DFT results

r2SCAN+SOC predicts that the (001) facet of monoclinic Ta2MoGe2Si4 [No. 5] (19.8 Å film) has a density of states within about 0.2 eV of the Fermi level of 0.464 states/eV per atom.
r2SCAN meta-GGA gives Si substituting for Al (9-fold site) in La3NiAl5 [P31m] (1 in 15) a density of states within about 0.4 eV of the Fermi level of 0.590 states/eV per atom.
DFT (PBEsol) gives Rh at the Si position in wurtzite SiC (1 in 36) (remark: doubtful) a net spin moment of the cell of 1 μB and a largest spin moment on one atom of 0.283 μB.
r2SCAN meta-GGA gives As at the S position in a sheet of Re2SSeTe2 (1 in 6) a substitution energy of 1.42 eV.